Simulation summary

PbMnSeTe (space group Pmn2₁, orthorhombic) by rVV10 (remark: not the ground state) → formation energy -0.26 eV per atom
PdY₂Si (space group Amm2, orthorhombic) by r²SCAN+rVV10 → volume 22.3 Å³ per atom
Zn₂CdS₂Se (space group Imm2, orthorhombic) by HSE06 → theoretical smallest direct gap 2.302 eV
InSr₃O (space group Pm-3m, cubic) by optB88-vdW → density of states within about 0.2 eV of the Fermi level 0.975 states/eV per atom
Mg3Hf2TiIr3Al3 (space group Imm2), +0.75% biaxial strain in the (001) plane by PBEsol (remark: doubtful) → mean electronic relative permittivity 19.30, long-wavelength refractive index (mean over directions) 4.393
AuRbCsF₆ (space group Cm, monoclinic), biaxially strained by +3% in the (010) plane by r²SCAN+SOC (remark: doubtful: the average over energy may be far from the value at the Fermi level itself, and can even change the other way) → density of states within about 0.2 eV of the Fermi level 0.604 states/eV per atom
TaNiF₆ (space group Fm-3m, cubic) by r²SCAN → density 4.568 g/cm³, mean distance to the nearest neighbour 1.961 Å, lattice constant a 8.012 Å, mean distance from the Ni site to its 6 nearest neighbours 2.059 Å
ordered Rb₁.₅K₀.₅Se (space group P-4m2, tetragonal) by r²SCAN → mean electron effective mass 0.33 electron masses